Computed values

[rev-vdW-DF2] SiH3Cl(ads) → SiH3(ads) + Cl(ads) on NbSi2(10-12) (Si termination, Si precoverage 13.7 nm⁻²), 1.53 nm² surface supercell (remark: not checked against measurements; the surface itself rearranges; the layer has a lower arrangement that the search missed): reaction energy E_rxn, non-interacting separate adsorbates = -0.93 eV
[r²SCAN+rVV10] Ge(100)-(2×1), with one H on each dimer atom, after replacing 0.8 H per nm² by Br, 1.28 nm² cell: number of back bonds broken in the simulation cell = 0
[r²SCAN with half a core hole] amorphous mixed oxide of indium, gallium and zinc in the atomic proportions 1:1:2, O atom (of a hydroxyl; neighbours Zn at 1.97 Å (which has 4 O), Zn at 2.00 Å (4 O), Zn at 2.38 Å (4 O); H at 0.982 Å; 0.98 Å from the defect) at interstitial H (charge +1; as a hydroxyl; nearest metals Zn at 2.3 Å, Zn at 2.4 Å, Ga at 2.8 Å, Zn at 3.1 Å and Ga at 3.2 Å) (remark: such values missed their lab check; a learned potential made the glass): oxygen K-edge absorption threshold shift ΔE relative to the same atom in the absence of the defect = 1.86 eV, shift of the intensity-weighted mean energy of the O K-edge absorption vs. the same atom with the defect absent = 1.26 eV
[HSE06] Ga3AlP4 (P-43m), interstitial lithium atom, ordered alloy, chemical potentials referenced to the elemental phases (remark: a lower state may be missing; not checked against measurements): defect formation energy at mid-gap = -0.27 eV, stable charge state q at midgap E_F = 1 e, formation energy in the +1 charge state with the Fermi level at the valence band maximum = -1.41 eV
[optB88-vdW on rev-vdW-DF2 geometries] bare Ni(111), ordered monolayer of the phosphonic acid C7H9O3P (R-PO(OH)2 → RPO3H* + ½ H2, R = benzyl), 3.21 molecules per nm², 1 per cell (remark: not checked against measurements): SAM formation energy per molecule vs the unfunctionalized surface and gas-phase precursor (negative if exothermic) = -2.16 eV
[rev-vdW-DF2//r²SCAN+rVV10] otherwise clean Si0.5Ge0.5(001)-2×1, strained to the lattice of Si (−2.0%), reaction SH* → S* + H* (decomposition of an adsorbed fragment; the group's H moves to a surface Si atom that is two bonds from its site) at the two atoms of one dimer (Si-SH and Si-H), 2.36 nm² cell (remark: not checked against measurements; one random arrangement of the alloy; the reference surface relaxed to a lower form): net energy change on reaction, ΔE = 0.18 eV, reaction energy for forming the product at the most favourable site found = -0.33 eV
[r²SCAN on HSE06 geometries] rutile SnO2 (P42/mnm), Nb on Sn's site next to Zn on Sn's site, charge +1, spin 1, about C1 symmetry, nucleus: Sn with 6 O at 2.01 to 2.17 Å, 2.17 Å from the atom with the most spin, mean of 2 alike: site spin magnetisation (Voronoi-cell integration) = -0.007 electrons
[r²SCAN+rVV10] a-SiO2 surface at a coverage of 4.1 OH/nm², band of the rock of CH3 bonded to N (mixed with the antisymmetric deformation of CH3 bonded to N; Si-N stretch of N bonded to two C and Si; the highest in wavenumber of 4 such; one mode per cell) at the reacting site after the step O-H* + SiMe2(NMe2)2 → O-SiMe(NMe2)2* + CH4, 1.5 nm² supercell (remark: not checked against measurements; one small patch, and a learned potential made the glass; the product may have lower forms): infrared band strength per cell for out-of-plane polarisation = 5.0 km/mol
[ωB97M-V/SMD//B3LYP-D4 with 12 explicit outer waters] [WO2F(OH)(H2O)2]/[WOF(OH)3]⁻ + H2O couple in water (remark: the method's mean absolute error on like measurements is 0.19 V): E° vs SHE = -0.62 V
[HSE06 at r²SCAN's lattice] monoclinic ZrO2 (P21/c), oxygen-silicon pair (O_{i}–Si_{Zr}), net charge -2, oxygen site of coordination number 3, defect symmetry C1: Si–O separation averaged over 4 neighbours of the defect's silicon atom (72-site supercell, single-k-point sampling) = 1.651 Å, O–Zr separation averaged over 2 neighbours of the defect's oxygen atom (72-site supercell, single-k-point sampling) = 2.082 Å
[rev-vdW-DF2] the reaction SiH3CH3* → SiH2CH3* + H* on Si-terminated IrSi(011) (axes b < a < c) precovered with 5.1 F per nm², 1.57 nm² cell (remark: this method missed its lab check on clean surfaces' barriers; any barrier to entering the layer is left out): energy of the activated complex relative to the reactant in the gas phase = -0.65 eV
[LAK on r²SCAN geometries] F-43m 3C-SiC with Zn impurities filling 3.12% of the Si sites (N_Zn = 1.5×10²¹ cm⁻³), non-SOC calculation, ordered array of neutral impurities, host at its undoped r2SCAN lattice constants (remark: not checked against measurements; its carriers are neither clearly free nor bound; the valence band edge is ill-defined): ΔE on doping, lowest split VBM level (minority spin) = -0.252 eV, spectral weight of the lowest VBM-derived level (minority spin) = 59 %, minority-spin VB edge shift (doped − undoped), second-lowest split level = 0.655 eV, minority-spin spectral weight carried by the second-lowest level arising from the splitting of the valence band maximum (VBM) = 38 %
[DD-r²SCAN] HfZrO4 (Pc), aluminum at the hafnium position, total magnetic moment 2 μB for q = +1 and 1 μB for q = 0 (remark: the same atoms are lower as another defect; the host itself traps this carrier about as well): ε(+/0) − E_v = 0.90 eV, E_c − ε(+/0) = 5.43 eV
[PBEsol ΔSCF on r²SCAN+rVV10 geometries] Si(111)–CH3 (one Si–CH3 bond on each surface Si), N atom (in N2O; bonded to N, and to C of the surface) of reacted N2O (turned into CH3N2O (with CH3 from the slab, on Si)), coverage 0.87 × 10¹⁴ cm⁻² (remark: other products may be lower; less sure, as electrons probably drifted into a level that the hole pulls down): binding energy E_b of the nitrogen 1s level with respect to the vacuum level of the surface without adsorbates (calibrated to one measured line) = 403.47 eV
[PBEsol] adsorbed Re cluster of size n = 3 on Cu(100), non-reacted adsorption configuration (remark: the same calculation in r2SCAN+rVV10 missed its lab check): heaped or upright minus flat-lying energy difference = 0.98 eV
[HSE06] C on Si's site with added F near the interface of nitrided SiO2 on the polar faces of 4H-SiC, 3.2 Å deep on the 4H-SiC side of interface 1, nitrided SiO2/Si-face 4H-SiC(0001) (remark: one site in one model; the passivant doesn't stay bonded at the defect; not checked against measurements): E_bind(F) w.r.t. F_i 7.3 Å into 4H-SiC, positive if bound, E_F at VBM(4H-SiC) = 1.90 eV
[r²SCAN on HSE06 geometries] monoclinic HfO2, indium-carbon pair (In_{Hf}–C_{O}), charge 0, spin 1/2, on the O site with 3 Hf at a mean 2.08 Å, about C1 symmetry, nucleus: In with 5 O at 2.05 to 2.42 Å and 1 C at 2.10 Å, part of the defect, 2.1 Å from the atom with the most spin (remark: the isotropic part lacks core polarization): Fermi contact hyperfine parameter a of ¹¹⁵In = -385 MHz, anisotropic ¹¹⁵In hyperfine interaction constant b (A∥ = a + 2b) = 6.55 MHz
[HSE06 on r²SCAN+rVV10 geometries] Zn-Si co-doped wurtzite GaN with 16.7% Zn and 16.7% Si on the cation sites, film orientation (0001), -2% biaxial strain, single quasi-random Ga32Zn8Si8N48 supercell, lowest unconstrained path located for switching 48 formula units: calculated bandgap (at the transition state) = 2.76 eV
[r²SCAN+rVV10] (0001)-oriented wurtzite Al0.86B0.14N between short-circuited vanadium-terminated VN(111) electrodes, 8 cation planes thick, ordered alloy with zigzag chains of the rarer cation, rock-salt VN strained to fit the film, single domain, at the interface that the polarization points away from (remark: not checked against measurements; an interface reacted): interfacial N–V contact density (N in the film, V in the electrode) = 19.7 per nm², minimum distance between N in the film and V in the electrode = 2.05 Å, average length of interfacial contacts between N atoms of the film and V atoms of the electrode = 2.25 Å, interfacial Al–V contact density (Al in the film, V in the electrode) = 23.3 per nm², minimum distance between Al in the film and V in the electrode = 2.60 Å, average length of interfacial contacts between Al atoms of the film and V atoms of the electrode = 2.96 Å
[binary-encounter-Bethe (BEB) theory on Hartree-Fock orbitals with an ωB97M-V threshold] gaseous WO2(NEt2)2, name: bis(diethylamido)dioxotungsten (remark: not checked against measurements): total electron impact ionisation cross-section at 70 eV = 30.4 Å², total electron impact ionisation cross-section at 100 eV = 30.3 Å², total electron impact ionisation cross-section at 200 eV = 24.7 Å², total electron impact ionisation cross-section at 500 eV = 14.8 Å², total electron impact ionisation cross-section at 1000 eV = 9.07 Å²
[r²SCAN ΔSCF on HSE06 geometries] amorphous Al2O3 film on amorphous In3GaZn2O8, Al atom (bonded to 4 O at 1.77 to 1.82 Å; 2.1 Å from the defect's centre; 2.8 Å into the amorphous Al2O3 from the interface) at an O vacancy (charge +2; 3.3 Å into the amorphous Al2O3 from the interface) in a stack (remark: atoms' shifts narrowly missed their lab check; one small model of the interface; includes a wider rearrangement of the stack; the frozen core made Al's shifts 12% off in test molecules): Al 2p core-level shift (CLS) referenced to the same atom in the defect-free cell = 0.93 eV
[HISS] vacant indium site near the boundary between the Al2O3 overlayer and arsenic-terminated In0.5Ga0.5As(001), 5.4 Å into the In0.5Ga0.5As from interface 2, the lower As-terminated (001) face of In0.5Ga0.5As against Al2O3, at a site bonded to 4 As, Fermi level at the VBM of In0.5Ga0.5As, against tetragonal In (remark: one site in one model; a hybrid's energy for a metal is a doubtful reference; not checked against measurements): E_f (q = 0) = 3.40 eV, E_f (q = -1) = 3.64 eV, E_f (q = -2) = 4.91 eV, E_f (q = -3) = 5.89 eV
[RPBE//rev-vdW-DF2] bond scission in Co(CO)4* to give Co(CO)3* and CO* on the CoSi(100) slab terminated by Co and Si and precovered with silicon at 13.7 atoms/nm², 1.17 nm² surface supercell (remark: the surface itself rearranges; the saddle has no imaginary mode on a rigid slab): intrinsic activation energy of the surface step, from the adsorbed reactant = 0.22 eV
[r²SCAN+rVV10] freestanding HfO2 membrane with (101) faces and 6 cation layers, derived from the tetragonal P42/nmc polymorph, indexed on a 3.6 × 3.6 × 5.2 Å cell, with 2 H2O taken up on each face, doped with 1 Ti for Hf per 45 Å² cell, dopants in the middle layers (remark: not checked against measurements): solution energy with chemical potentials set by rutile TiO2 and m-HfO2 = 0.134 eV per Ti